Computed values

Compound	Symmetry	System	Functional	Remark	¹⁹F principal hyperfine coupling constant (smallest in magnitude) [MHz]	¹⁹F hyperfine A-tensor eigenvalue with the second-largest absolute value [MHz]	Principal value of A(¹⁹F) with the largest magnitude [MHz]	Core-polarisation correction to a_iso(¹⁹F) [MHz]
HfO2	Pca21	F on O's site next to F on O's site, charge -1, spin 1/2, on the O site with 3 Hf at a mean 2.10 Å and the O site with 4 Hf at a mean 2.18 Å, about C1 symmetry, nucleus: F with 3 Hf at 2.12 to 2.30 Å, 1 F at 2.24 Å and 2 O at 2.32 to 2.43 Å, part of the defect, 3.28 Å from the atom with the most spin	hybrid DFT (HSE06)	this charge is never the stable one; the electron may be partly the host's own; in a test radical the isotropic part was over 25% off the all-electron value	59.5	60.7	94.4	-3.93
GaN	-	F in an interstitial position complexed with substitutional Zn on the Ga site (F_i–Zn_Ga), charge -1, spin 1/2, about Cs symmetry, nucleus: F with 1 Zn at 1.96 Å, 1 N at 2.19 Å and 2 Ga at 2.20 Å, part of the defect, 2.19 Å from the atom with the most spin	hybrid DFT (HSE06)	in a test radical the isotropic part was over 25% off the all-electron value	121	123	540	-93.1